DFT results

The point defect Fe<sub>Mn</sub> in Sc<sub>2</sub>MnS<sub>4</sub> (C2/m) (1 of 4 replaced) was studied in DFT (PBEsol), where its net spin moment of the cell equals 1 μB and its largest spin moment on one atom equals 4.031 μB.
The neutral point defect Be<sub>i</sub> in NaLiBe<sub>2</sub>As<sub>2</sub> (P-3m1) (54-atom supercell) was studied in DFT-LDA (remark: doubtful), where its net spin moment of the cell equals 0.445 μB and its largest spin moment on one atom equals 0.048 μB.
The point defect N<sub>O</sub> (site 1 of 7) in Al<sub>2</sub>Ti<sub>2</sub>GeO<sub>9</sub> (C2/m) (1 of 18 replaced) was studied in TM, where its net spin moment of the cell equals 1 μB and its largest spin moment on one atom equals 0.513 μB.
Within DFT (PBEsol), the neutral point defect V<sub>Ag</sub> in CoAgAl<sub>2</sub> (Fm-3m) (32-atom supercell) (remark: doubtful: two programs disagree under PBEsol) is found to have a net spin moment of the cell of 0.180 μB.
The point defect Sb<sub>Se</sub> in TeOSe (P2<sub>1</sub>/m) (1 of 8 replaced) was studied in DFT (PBEsol), where its net spin moment of the cell equals 1 μB and its largest spin moment on one atom equals 0.662 μB.
The neutral point defect V<sub>Cd</sub> in CdO (I4/m) (24-atom supercell) was studied in MGGAC, where its net spin moment of the cell equals 0.001 μB and its largest spin moment on one atom equals 0.690 μB.
The point defect In<sub>Si</sub> in Ag<sub>3</sub>SiF<sub>7</sub> (Cm) (1 of 4 replaced) was studied in DFT (PBEsol), where its net spin moment of the cell equals 0.999 μB and its largest spin moment on one atom equals 0.136 μB.
Within DFT (PBEsol), the neutral point defect V<sub>F</sub> (10-fold site) in SrPb<sub>2</sub>F<sub>6</sub> (Immm) (36-atom supercell) is found to have a net spin moment of the cell of 1 μB and a largest spin moment on one atom of 0.089 μB.
The point defect Cu<sub>Mg</sub> (site 1 of 2) in beta-MgMoO<sub>4</sub> (1 of 4 replaced) was studied in DFT-LDA, where its net spin moment of the cell equals 1 μB and its largest spin moment on one atom equals 0.636 μB.
The point defect Pt<sub>Cu</sub> in Mg<sub>2</sub>CuGaS<sub>4</sub> (I-42m) (1 of 5 replaced) was studied in WC, where its net spin moment of the cell equals 1 μB and its largest spin moment on one atom equals 0.465 μB.
Within BEEF-vdW, the point defect O<sub>F</sub> (next to 8 F, 1 La, 1 Na and 2 Sr) in NaSrLaF<sub>6</sub> (P3) (16.7% O doping) is found to have a net spin moment of the cell of 1 μB and a largest spin moment on one atom of 0.724 μB.
K3Na3Pt3SbTe5 (Cm) (middle pair) was studied in TM, where its net spin moment of the cell equals 2 μB and its largest spin moment on one atom equals 0.211 μB.